DFT results

Q: What does DFT-LDA give for hexagonal BiCuO2 in P6_3/mmc, no. 194?
A: The G_VRH is 18.23 GPa, the E_Hill is 51.98 GPa, the second-order elastic constant C11 is 144.2 GPa, the second-order elastic constant C12 is 78.49 GPa and the second-order elastic constant C13 is 106.8 GPa.

Task: estimate the PET-OMAD-S (machine-learned potential) result for cubic ScNiSn in F-43m, no. 216.
Answer: G_VRH 35.82 GPa, E_Hill 95.83 GPa, second-order elastic constant C11 173.2 GPa, second-order elastic constant C12 60.97 GPa, second-order elastic constant C44 26.30 GPa and Hill-averaged Poisson ratio 0.338

Q: What does PET-MAD-S 1.6 (machine-learned potential) give for GaAl2PSb2 in Imm2?
A: The G_VRH is 33.21 GPa, the E_Hill is 83.50 GPa, the Hill-averaged Poisson ratio is 0.257, the Vickers hardness H_V from an empirical formula is 5.014 GPa, the v_L (polycrystal) is 4.901 km/s and the aggregate shear-wave velocity V_S is 2.802 km/s.

Task: estimate the PET-MAD-S 1.6 (machine-learned potential) result for orthorhombic PtPd2Zn in Pmmm, no. 47.
Answer: G_VRH 51.16 GPa, E_Hill 139.8 GPa, max. Γ phonon freq. (computed cell) 253.9 cm^-1, Hill-averaged Poisson ratio 0.366, v_L (polycrystal) 4.227 km/s and aggregate shear-wave velocity V_S 1.944 km/s